Simulation summary

C11H17ClO3Pd in P-1, No. 2
functional: r2SCAN+rVV10 shifted to the HSE06 gap
photon energy at which the direct absorption coefficient reaches 1 μm⁻¹: 3.82 eV
calculated onset–gap separation (E_onset − E_gap): 0.20 eV
photon energy at which the direct absorption coefficient reaches 10 μm⁻¹: 4.37 eV
direct optical absorption coefficient α at λ = 589 nm: 0.00 per μm
ideal solar conversion efficiency of a 0.5 micron thick PV cell without phonon-assisted absorption: 0.4 %

Ba1 O8 Ti1 V2 in P-3m1, No. 164
functional: r2SCAN shifted to the HSE06 gap
photon energy at which the direct absorption coefficient reaches 1 μm⁻¹: 4.13 eV
calculated onset–gap separation (E_onset − E_gap): 0.37 eV
photon energy at which the direct absorption coefficient reaches 10 μm⁻¹: 4.19 eV
direct optical absorption coefficient α at λ = 589 nm: 0.00 per μm
ideal solar conversion efficiency of a 0.5 micron thick PV cell without phonon-assisted absorption: 0.0 %